Simulation summary

1. InGaZnO4 (amorphous, low density, 4.75 g/cm³), O atom (bonded to 1 In, 1 Ga and 1 Zn; 3.12 Å from the defect) at an O vacancy holding one H (charge -1; as H on metal; the missing O was bonded to 1 In and 3 Zn; nearest metals Zn at 1.7 Å, In at 2.0 Å, Zn at 2.3 Å, Zn at 3.1 Å and Zn at 3.2 Å): r2SCAN (remark: not checked against measurements; a learned potential made the glass; it may ionize in a larger cell; metals trap two of the electrons, and in HSE06 such forms are almost never as stable as charge +1; without the cell's charged background, about 0.2 eV higher per unit of positive charge; with the core hole its sign may differ) initial-state O 1s core-level binding energy shift relative to the O average in the defect-free film 0.18 eV, ΔE_B(O 1s, initial state) with respect to the same site in the defect-free cell 0.07 eV
2. amorphous InGaZnO_x (In/Ga/Zn molar ratio 10/1/1), O atom (bonded to 3 In and 1 Zn; 2.77 Å from the defect) at an O vacancy holding two H (charge 0; as two H on metals; the missing O was bonded to 3 In and 1 Zn; nearest metals In at 2.1 Å, In at 2.2 Å, Zn at 2.3 Å, In at 3.1 Å and In at 3.2 Å): r2SCAN (remark: not checked against measurements; a learned potential made the glass; with the core hole its sign may differ) initial-state O 1s core-level binding energy shift relative to the O average in the defect-free film -0.29 eV, ΔE_B(O 1s, initial state) with respect to the same site in the defect-free cell -0.01 eV
3. non-crystalline In-Ga oxide of metal composition In:Ga = 3:1, O atom (bonded to 3 In; 3.61 Å from the defect) at interstitial H (charge -1; as H on metal; nearest metals In at 1.8 Å, In at 2.0 Å, Ga at 2.8 Å, In at 3.0 Å and Ga at 3.1 Å): r2SCAN (remark: not checked against measurements; a learned potential made the glass; usually not the lowest form at this charge; without the cell's charged background, about 0.2 eV higher per unit of positive charge; with the core hole its sign may differ) initial-state O 1s core-level binding energy shift relative to the O average in the defect-free film -0.55 eV, ΔE_B(O 1s, initial state) with respect to the same site in the defect-free cell -0.05 eV
4. amorphous InGaZnO_x (In/Ga/Zn molar ratio 5/1/3), O atom (bonded to 4 In; 2.63 Å from the defect) at interstitial H (charge -1; as H on metal; nearest metals In at 1.9 Å, In at 1.9 Å, In at 2.5 Å, In at 2.8 Å and Zn at 3.3 Å): r2SCAN (remark: not checked against measurements; a learned potential made the glass; usually not the lowest form at this charge; without the cell's charged background, about 0.2 eV higher per unit of positive charge; with the core hole its sign may differ) initial-state O 1s core-level binding energy shift relative to the O average in the defect-free film -0.62 eV, ΔE_B(O 1s, initial state) with respect to the same site in the defect-free cell -0.14 eV
5. amorphous In-Zn oxide (In:Zn = 2:1), O atom (bonded to 4 In; 3.95 Å from the defect) at interstitial H (charge +1; as a hydroxyl; nearest metals Zn at 2.3 Å, In at 2.6 Å, In at 2.7 Å, In at 2.8 Å and In at 2.8 Å): r2SCAN (remark: not checked against measurements; a learned potential made the glass; without the cell's charged background, about 0.2 eV higher per unit of positive charge; with the core hole its sign may differ) initial-state O 1s core-level binding energy shift relative to the O average in the defect-free film 0.34 eV, ΔE_B(O 1s, initial state) with respect to the same site in the defect-free cell 0.23 eV
6. amorphous InGaZnO_x (In/Ga/Zn molar ratio 2/3/1), O atom (bonded to 3 Ga; 2.53 Å from the defect) at an O vacancy holding one H (charge -1; as H on metal; the missing O was bonded to 1 In and 2 Ga; nearest metals Ga at 1.6 Å, Ga at 2.2 Å, In at 2.5 Å, Ga at 2.7 Å and Ga at 3.5 Å): r2SCAN (remark: not checked against measurements; a learned potential made the glass; it may ionize in a larger cell; metals trap two of the electrons, and in HSE06 such forms are almost never as stable as charge +1; without the cell's charged background, about 0.2 eV higher per unit of positive charge; with the core hole its sign may differ) initial-state O 1s core-level binding energy shift relative to the O average in the defect-free film 0.73 eV, ΔE_B(O 1s, initial state) with respect to the same site in the defect-free cell -0.12 eV
7. non-crystalline Ga-Zn oxide of metal composition Ga:Zn = 2:1, O atom (bonded to 2 Ga and 1 Zn; 3.86 Å from the defect) at interstitial H (charge +1; as a hydroxyl; nearest metals Zn at 2.3 Å, Ga at 2.4 Å, Zn at 2.6 Å, Zn at 2.8 Å and Ga at 3.1 Å): r2SCAN (remark: not checked against measurements; a learned potential made the glass; without the cell's charged background, about 0.2 eV higher per unit of positive charge; with the core hole its sign may differ) initial-state O 1s core-level binding energy shift relative to the O average in the defect-free film -0.12 eV, ΔE_B(O 1s, initial state) with respect to the same site in the defect-free cell 0.42 eV
8. amorphous InGaZnO_x (In/Ga/Zn molar ratio 2/1/3), O atom (bonded to 2 In and 2 Zn; 3.22 Å from the defect) at an O vacancy (charge 0; the missing O was bonded to 2 In and 1 Zn; nearest metals Zn at 1.7 Å, In at 1.9 Å, In at 2.1 Å, In at 3.3 Å and Zn at 3.5 Å): r2SCAN (remark: not checked against measurements; a learned potential made the glass; it may ionize in a larger cell; with the core hole its sign may differ) initial-state O 1s core-level binding energy shift relative to the O average in the defect-free film -0.09 eV, ΔE_B(O 1s, initial state) with respect to the same site in the defect-free cell 0.15 eV
9. amorphous Ga2O3, O atom (bonded to 3 Ga; 3.83 Å from the defect) at interstitial H (charge -1; as a hydroxyl; nearest metals Ga at 2.5 Å, Ga at 2.6 Å, Ga at 2.6 Å, Ga at 2.7 Å and Ga at 3.0 Å): r2SCAN (remark: not checked against measurements; a learned potential made the glass; metals trap two of the electrons, and in HSE06 such forms are almost never as stable as charge +1; without the cell's charged background, about 0.2 eV higher per unit of positive charge; with the core hole its sign may differ) initial-state O 1s core-level binding energy shift relative to the O average in the defect-free film 0.22 eV, ΔE_B(O 1s, initial state) with respect to the same site in the defect-free cell -0.01 eV
10. amorphous InGaZnO_x (In/Ga/Zn molar ratio 1/1/4), O atom (bonded to 1 In and 3 Zn; 3.32 Å from the defect) at an O vacancy (charge +2; the missing O was bonded to 1 In, 1 Ga and 1 Zn; nearest metals In at 2.3 Å, Zn at 2.5 Å, Ga at 2.7 Å, In at 3.4 Å and In at 3.5 Å): r2SCAN (remark: not checked against measurements; a learned potential made the glass; without the cell's charged background, about 0.2 eV higher per unit of positive charge; with the core hole its sign may differ) initial-state O 1s core-level binding energy shift relative to the O average in the defect-free film 0.41 eV, ΔE_B(O 1s, initial state) with respect to the same site in the defect-free cell 0.28 eV
11. amorphous InGaZnO_x (In/Ga/Zn molar ratio 1/3/6), O atom (bonded to 1 Ga and 3 Zn; 3.32 Å from the defect) at an O vacancy holding two H (charge 0; as two H on metals; the missing O was bonded to 1 Ga and 3 Zn; nearest metals Ga at 1.9 Å, Zn at 2.0 Å, Zn at 2.0 Å, Zn at 2.3 Å and Ga at 3.4 Å): r2SCAN (remark: not checked against measurements; a learned potential made the glass; with the core hole its sign may differ) initial-state O 1s core-level binding energy shift relative to the O average in the defect-free film 0.40 eV, ΔE_B(O 1s, initial state) with respect to the same site in the defect-free cell 0.13 eV
12. non-crystalline Ga-Zn oxide of metal composition Ga:Zn = 1:1, O atom (bonded to 1 Ga and 2 Zn; 2.52 Å from the defect) at an O vacancy holding one H (charge +1; as H on metal; the missing O was bonded to 2 Ga and 1 Zn; nearest metals Zn at 1.9 Å, Ga at 2.1 Å, Ga at 2.2 Å, Ga at 3.2 Å and Zn at 3.2 Å): r2SCAN (remark: not checked against measurements; a learned potential made the glass; without the cell's charged background, about 0.2 eV higher per unit of positive charge; with the core hole its sign may differ) initial-state O 1s core-level binding energy shift relative to the O average in the defect-free film -0.19 eV, ΔE_B(O 1s, initial state) with respect to the same site in the defect-free cell 0.09 eV
13. amorphous form of In2O3, O atom (bonded to 3 In; 3.62 Å from the defect) at an O vacancy (charge 0; the missing O was bonded to 4 In; nearest metals In at 1.6 Å, In at 1.8 Å, In at 2.2 Å, In at 2.5 Å and In at 3.6 Å): r2SCAN (remark: not checked against measurements; a learned potential made the glass; with the core hole its sign may differ) initial-state O 1s core-level binding energy shift relative to the O average in the defect-free film -0.83 eV, ΔE_B(O 1s, initial state) with respect to the same site in the defect-free cell -0.30 eV
14. amorphous InGaZnO_x (In/Ga/Zn molar ratio 2/1/1), O atom (bonded to 1 In and 2 Ga; 1.97 Å from the defect) at interstitial H (charge -1; as a hydroxyl; nearest metals Zn at 2.5 Å, Zn at 2.6 Å, Ga at 2.7 Å, In at 2.8 Å and Ga at 3.0 Å): r2SCAN (remark: not checked against measurements; a learned potential made the glass; the structure isn't a minimum in HSE06; metals trap two of the electrons, and in HSE06 such forms are almost never as stable as charge +1; includes a lasting rearrangement of the glass; without the cell's charged background, about 0.2 eV higher per unit of positive charge; with the core hole its sign may differ) initial-state O 1s core-level binding energy shift relative to the O average in the defect-free film -0.11 eV, ΔE_B(O 1s, initial state) with respect to the same site in the defect-free cell -0.02 eV
15. amorphous InGaZnO_x (In/Ga/Zn molar ratio 5/1/6), O atom (bonded to 4 In; 2.99 Å from the defect) at an O vacancy (charge +2; the missing O was bonded to 3 In; nearest metals In at 2.3 Å, In at 2.5 Å, In at 3.0 Å, In at 3.2 Å and In at 3.3 Å): r2SCAN (remark: not checked against measurements; a learned potential made the glass; includes a lasting rearrangement of the glass; without the cell's charged background, about 0.2 eV higher per unit of positive charge; with the core hole its sign may differ) initial-state O 1s core-level binding energy shift relative to the O average in the defect-free film 0.72 eV, ΔE_B(O 1s, initial state) with respect to the same site in the defect-free cell 0.07 eV
16. amorphous InGaZnO_x (In/Ga/Zn molar ratio 1/1/2), O atom (bonded to 2 In, 1 Ga and 1 Zn; 3.76 Å from the defect) at interstitial H (charge -1; as H on metal; nearest metals Zn at 1.8 Å, In at 1.9 Å, Zn at 2.9 Å, Ga at 3.0 Å and Zn at 3.2 Å): r2SCAN (remark: not checked against measurements; a learned potential made the glass; usually not the lowest form at this charge; without the cell's charged background, about 0.2 eV higher per unit of positive charge; with the core hole its sign may differ) initial-state O 1s core-level binding energy shift relative to the O average in the defect-free film -0.14 eV, ΔE_B(O 1s, initial state) with respect to the same site in the defect-free cell -0.11 eV